When Sr3PbSe (Pm-3m) is calculated with r2SCAN+rVV10, the calculated bandgap energy is 0.00 eV.

We ran r²SCAN on H4 Tc1 Ti3 (P4/mmm, no. 123) and found that its density ρ is 5.60 g/cm^3, its signed distance to the hull of all other phases (positive above) is -4 meV atom⁻¹ and its D(EF) is 0.17 per eV per atom.

When Al7 Li1 N10 Si2 (P2_1, no. 4) is calculated with r²SCAN, the E_form is -1.52 eV per atom.

When B3 Ni1 V1 (Cmcm, no. 63) is calculated with r²SCAN, the V/N is 7.8 Å3/atom.